Calculated properties

r2SCAN predicts that BaGeNa2SSe3 (P1, no. 1) has an electron band mass of 0.48 m_0.
HSE06 gives Cu2O (Pn-3m) (+6.75% shear strain between [110] and [001]) an electron band mass of 0.88 m_0. As measured, unstrained Cu2O (cuprite, Pn-3m) has an electron mass of 0.99 m_e (polaron mass, uncorrected).
PBEsol gives rhombohedral perovskite potassium niobium oxide (-4.5% biaxial strain parallel to (11-20), zero out-of-plane strain) an electron band mass of 0.39 m_0.
TASK gives vacancy-ordered double perovskite Br6Rb2Se (ε_[111] = -1.2%, uniaxial) (remark: doubtful) an electron band mass of 0.56 m_0.
LDA gives AlBr2I (C2/m, no. 12) an electron band mass of 1.02 m_0.
LDA predicts that Cs2F6Pb (Fm-3m, no. 225) (with the lattice vectors of Cs2SnF6) has an electron band mass of 1.00 m_0.
mTASK predicts that B2O9S2 (C2, no. 5) ((001) biaxial strain, ε = +0.5%) has an electron band mass of 0.92 m_0.
LDA gives C18H16Cl2N4Pd (P-1) (at 0.5 GPa) (remark: doubtful) an electron band mass of 8.94 m_0.
TASK gives Mg2P2Sr (I4/mmm, no. 139) (with the lattice vectors of BaMg2P2) an electron band mass of 0.31 m_0.
LDA predicts that FPS3 (Pc, no. 7) (+3.6% biaxial strain parallel to (100), zero out-of-plane strain) has an electron band mass of 1.93 m_0.
optB88-vdW predicts that AlBaLaO4 (I4mm, no. 107) has an electron band mass of 0.68 m_0.
HISS gives S7Sn2Zn5 (R3m, no. 160) (remark: doubtful: the gap is so narrow that the bands may be inverted) an electron band mass of 0.87 m_0.